First-principles data

DFT (r2SCAN) predicts that Ti substituting for Ru at the RuAl(110)/Si-terminated 3C-SiC(111) coincidence interface (most stable solute position, Γ = 1/1.64 atoms/nm², 13:20 interface supercell, twisted by 16.1°, SiC lattice strained 0.8% and -1.3%) (remark: an idealized interface, with no sites tried inside the SiC; the host has moments that may be an artifact) has a Voronoi volume V_V of solute Ti of 15.0 Å3.